First-principles data

Formula  Space group  Case  Method  Result
TiPt8  I4/mmm  Au substituting for Ti, 12.5% Au  PBEsol  electronic density of states near the Fermi level (within about 0.4 eV) 0.901 states/eV per atom
U$_{2}$SbN$_{2}$  I4/mmm  neutral V$_\text{N}$, 25-atom cell  r2SCAN  electronic density of states near the Fermi level (within about 0.4 eV) 0.787 states/eV per atom; spin polarization around the Fermi energy 93.79 %; total magnetization of the cell 18 μ_B; highest spin moment of any atom 2.015 μ_B
Hf$_{3}$Ta$_{4}$C$_{7}$ (hafnium tantalum carbide)  Cm  N$_\text{C}$ (site 6 of 7), 1 in 21  r2SCAN  electronic density of states near the Fermi level (within about 0.4 eV) 0.255 states/eV per atom
BaIrRhCu intermetallic  R3m  In$_\text{Ir}$, 1 in 8  PBEsol  electronic density of states near the Fermi level (within about 0.4 eV) 0.822 states/eV per atom; spin polarization around the Fermi energy -3.02 %; highest spin moment of any atom 0.167 μ_B
Sc$_{6}$Sb$_{2}$P  P$\bar{6}$2m  In$_\text{Sb}$, 25% In  PBEsol  electronic density of states near the Fermi level (within about 0.4 eV) 1.224 states/eV per atom
Y$_{4}$Ir$_{4}$Ga intermetallic  C2/m  neutral V$_\text{Y}$ (6-fold site), 27-atom cell  r2SCAN  electronic density of states near the Fermi level (within about 0.4 eV) 0.552 states/eV per atom
RhBi$_{4}$ intermetallic  C2/m  neutral V$_\text{Rh}$, 30-atom cell  r2SCAN  electronic density of states near the Fermi level (within about 0.4 eV) 0.517 states/eV per atom
Ti$_{5}$Ni$_{7}$ intermetallic  P$\bar{3}$m1  Cu$_\text{Ni}$ (12-fold site), 1 in 21  HSE03  electronic density of states near the Fermi level (within about 0.4 eV) 0.901 states/eV per atom